r²SCAN run on a-InGaZnO (In:Ga:Zn = 10:1:1), O atom (bonded to 3 In and 1 Ga; 3.49 Å from the defect) at an O vacancy holding one H (charge -1; as H on metal; the missing O was bonded to 4 In; nearest metals In at 2.2 Å, In at 2.4 Å, In at 2.5 Å, In at 2.6 Å and In at 2.6 Å) (remark: such values missed their lab check; a learned potential made the glass; it may ionize in a larger cell; metals trap two of the electrons, and in HSE06 such forms are almost never as stable as charge +1; the sign means little, as η is near 1) finished: oxygen-17 quadrupolar coupling C_Q = 2.23 MHz, quadrupole asymmetry parameter η = 0.91
ωB97M-V/C-PCM//B3LYP-D4 run on the aqueous cleavage of the Si-N bond of Si(NH2)3-N(SiH3)2 (a cluster model of silicon nitride) by acid hydrolysis with H3O⁺, 3 further explicit waters, etchant at 1 mol/L, associative path (remark: this method missed its lab check; the change with temperature is unreliable; probably overstates the barrier, as another protonated group would leave first; ωB97M-V's Si-N barriers are far below those from measured etch rates) finished: log10 of the reaction rate per bond in 1/s from the Eyring equation at 80 °C with 1 M etchant = 0.3, log10 of the reaction rate per bond in 1/s from the Eyring equation at 160 °C with 1 M etchant = 2.4
optB88-vdW//rev-vdW-DF2 run on net deposition reaction TiCl₄ (g) + 8 SiHCl₃ (g) -> TiSi₂ (s) + 4 SiCl₄ (g) + 2 SiCl₂ (g) + 8 HCl (g) (remark: this method missed its lab check, putting depositions too far uphill) finished: ΔEel for the reaction = 9.81 eV, ΔG_rxn (200 °C, each gas at 1 bar) = 6.65 eV, ΔG_rxn (300 °C, each gas at 1 bar) = 6.04 eV, ΔG_rxn (400 °C, each gas at 1 bar) = 5.44 eV
rev-vdW-DF2 run on transition state for H diffusion into Al/Rh-terminated RhAl(110), the most weakly bound atom of an adsorbed layer of 10.6 H atoms/nm² (8 per cell), with the others left on the surface, between its most stable site up to 2.15 Å deep and that 2.15 to 4.3 Å deep finished: largest atomic displacement in the host lattice caused by all the cell's hydrogen atoms together = 0.20 Å, energy cost of the host-lattice distortion caused by all H atoms in the cell together = 0.66 eV
r²SCAN+rVV10 run on otherwise H-covered diamond(111), reaction CH3* → CH2* + H* (decomposition of an adsorbed fragment; the group's H moves to a surface C atom that is two bonds from its site) at two neighbouring top atoms (C-CH3 and bare C), lateral cell size 0.88 nm² finished: out-of-plane dipole moment change per cell from the starting surface to the transition state (outward positive) = -0.01 e Å, change in the cell's outward dipole (with the products adsorbed, from the surface before the step) = 0.04 e Å
HSE06-D3(BJ)//r²SCAN+rVV10 run on a-SiO₂ slab with 4.1 surface OH per nm², reaction MoOF4 → MoOF3* + F* at a full inhibitor layer of bis(dimethylamino)dimethylsilane (bound by SiMe2(NMe2)2 + H* → SiC4H12N* + C2H7N; 2.1 per nm²), slab cell with a surface area of 1.45 nm² (remark: not checked against measurements; from a constrained structure, not a true saddle; one patch of a glass that a learned potential made; the slab has a lower form) finished: apparent activation energy relative to the separated reactants = 0.79 eV, ΔE‡ (from the adsorbed state) = 1.76 eV, ΔETS = ETS(with inhibitor) − ETS(without inhibitor), best site on each surface = 0.95 eV
r²SCAN-D4//ωB97X-D3(BJ) run on gaseous Mo(EtCp)(CO)2⁻, singlet, anion of: dicarbonyl(ethylcyclopentadienyl)molybdenum finished: relative electronic energy of the triplet (singlet = 0) = 0.16 eV
DD-PBE0 on r²SCAN+rVV10 geometries run on Ga-doped rutile TiO₂ with 2 Ga replacing Ti and 1 O vacancy per 8 formula units, most stable configuration found, (101)-oriented film pseudomorphic on IrO₂, P1 symmetry (remark: not checked against measurements; for one orientation of the dopants) finished: calculated band gap = 3.55 eV
r²SCAN-D4//ωB97X-D3(BJ) run on the gas-phase dissociation LaH2(NH2) → LaH2 + NH2 (remark: not checked against measurements) finished: BDE(0 K) = 3.97 eV
r²SCAN+rVV10 on r²SCAN geometries run on hafnium oxide (space group P2₁/c), (100) cleavage, monoclinic baddeleyite phase, a < b < c, β = 100°, cleaved between atomic layers 0.72 Å apart, both surfaces O-terminated (remark: not checked against measurements) finished: relaxed work of separation W_sep in the 1×1 surface cell (both surfaces combined) = 4.38 J/m2, rigid decohesion energy (sum over both surfaces, no relaxation) = 5.44 J/m2, critical stress σc for rigid cleavage, estimated at the r²SCAN peak-stress opening = 42.2 GPa
r²SCAN+rVV10 run on a single Ir adatom on Ir(111) with Bi in a quarter of its top layer (remark: not checked against measurements; the adatom is metastable, as it's lower once it enters or rearranges the surface; it may sink or react before it hops; the added element's arrangement is assumed) finished: adatom–surface atom exchange barrier, Eex = 0.209 eV
GGA-PBEsol run on strontium digallide (space group P6/mmm) finished: unit cell dimension a = 4.294 Å, c-axis lattice parameter = 4.696 Å [lab value: a = 4.344, c = 4.732 Å (AlB2 type)]
B3LYP-D4/C-PCM run on transition state 3 in the aqueous-phase Si–Ge scission of the SiGe model cluster SiH(GeH₃)F-GeH₃ by HF, 3 further explicit waters, etchant at 1 mol/L, associative path; at this point: H transfer finished: length of the Si–Ge bond to the leaving group = 3.707 Å, abs(ν_imag) = 120 cm-1
r²SCAN run on zinc-blende gallium arsenide (space group F4̄3m), pair made of Cu replacing Ga and an As vacancy (Cu(Ga)–V(As)), most stable geometry for each charge state finished: defect relaxation volume in charge state -1 at EF = E_VBM = -15.4 Å^3, relaxation volume in charge state -1 with the Fermi level at the conduction band minimum = -33.2 Å^3, biaxial strain coefficient of the defect formation energy ((001) plane, tensile positive), lowest value over all orientations, charge state -1, Fermi energy at the valence-band edge = 52 meV/%, (dE_f/dε_∥)_max over orientations, (001) biaxial strain, tension positive, q = -1, EF = E_VBM = 135 meV/%, strain sensitivity of the defect formation energy under [110] uniaxial tensile stress, signed minimum over orientations (q = -1, Fermi level at VBM) = 14 meV/%, formation energy change per unit tensile strain under [110] uniaxial stress, highest value over orientations, q = -1, EF at the valence band maximum = 108 meV/%
HSE06 on r²SCAN geometries run on low-density amorphous structure of InGaZnO₄ at 4.75 grams per cubic centimetre, In atom (bonded to 5 O; to 4 O without the defect; 2.84 Å from the defect) at interstitial H (charge +1; as a hydroxyl; nearest metals Ga at 2.5 Å, Ga at 2.7 Å, In at 2.8 Å, Ga at 3.3 Å and Ga at 3.9 Å) (remark: such values missed their lab check, which had only other elements; a learned potential made the glass; includes a lasting rearrangement of the glass) finished: ¹¹⁵In quadrupolar coupling constant C_Q = 161 MHz
r²SCAN run on a-InGaZnO (In:Ga:Zn = 2:2:1), 28 Ga atoms, pristine structure from quench run 1 (remark: not checked against measurements; a learned potential made the glass) finished: mean initial-state ΔEB(Ga 1s) for the 21 sites with Ga–O coordination number 4 (zero at the mean of all Ga sites) = 0.00 eV, mean initial-state ΔEB(Ga 1s) for the 7 sites with Ga–O coordination number 5 (zero at the mean of all Ga sites) = -0.01 eV
binary-encounter-Bethe (BEB) theory on Hartree-Fock orbitals with an ωB97M-V threshold run on gaseous CoH(chd), name: (1,3-cyclohexadiene)hydridocobalt (remark: not checked against measurements; Hartree-Fock's electronic state may differ from DFT's) finished: total electron ionization (EI) cross-section maximum = 16.5 Å², electron energy at the peak of the ionisation cross section = 80 eV
r²SCAN+rVV10 run on bare W(110), reaction MoCl5 → MoCl4* + Cl*, 1.13 nm² cell (remark: not checked against measurements) finished: E(adsorbed products) − E(separated reactants) = -6.95 eV
GGA-PBEsol run on polar orthorhombic (Pca21) Hf0.5Zr0.5O2 with N on 3.12% of the anion sites and compensating vacancies on 1.56% of the O sites, stress-free, one quasi-random Hf16Zr16O61N2 cell, lowest unconstrained path found for polarization reversal in 32 formula units (remark: not checked against measurements) finished: ferroelectric switching barrier = 43.1 meV per formula unit
r²SCAN run on wurtzite aluminum nitride, Ge replacing N (Ge(N)), spin magnetic moments of 2 and 1 μB in charge states +1 and 0, respectively (remark: such values missed their lab check) finished: PL FWHM (0 K, electron capture, initial charge +1) = 0.50 eV, full width at half maximum of the emission band at 0 K for hole capture at charge 0 = 0.46 eV
PBEsol on rescaled r²SCAN geometries run on hafnium nitride (space group Fm3̄m), F bound to the Hf vacancy (remark: not checked against measurements) finished: base-10 logarithm of the number of vacancies per host atom needed to bind half of the fluorine atoms at 100 °C = -23.3, base-10 logarithm of the number of vacancies per host atom needed to bind half of the fluorine atoms at 400 °C = -13.5, base-10 logarithm of the number of vacancies per host atom needed to bind half of the fluorine atoms at 800 °C = -8.9
PBE0-D3(BJ)/SMD//B3LYP-D4 with 12 explicit outer waters run on N₂H₄ binding to [Zn(H₂O)₆]²⁺ in water (giving [Zn(N₂H₄)(H₂O)₅]²⁺ + H₂O), ligand, in any protonation state: hydrazine (remark: the same calculation in ωB97M-V/SMD missed its lab check; the method's mean absolute error on like measurements is 2.2 log units) finished: log stability constant (log₁₀ K) at 25 °C = 0.3
RPBE//rev-vdW-DF2 run on reaction 6 Ir(s) + Si2H6(g) → 2 Ir3Si(s) + 3 H2(g) (remark: not checked against measurements) finished: ΔEel for the reaction = -3.05 eV, ΔG_rxn (200 °C, each gas at 1 bar) = -4.04 eV, ΔG_rxn (300 °C, each gas at 1 bar) = -4.22 eV, ΔG_rxn (400 °C, each gas at 1 bar) = -4.41 eV
rev-vdW-DF2//r²SCAN+rVV10 run on bare (010) surface of β-Ga₂O₃, ligand transfer O* + SiF4 → O-SiF3* + F*, which hands F to a top Ga atom (originally bonded to 3 O), A = 1.37 nm² per surface cell (remark: not checked against measurements; the surface is metastable, as it has a lower form) finished: reactant adsorption energy before reaction (negative means binding) = -1.59 eV, product energy with respect to the separated reactants = -1.74 eV, reaction energy relative to the separated reactants, at the most favorable site found = -2.15 eV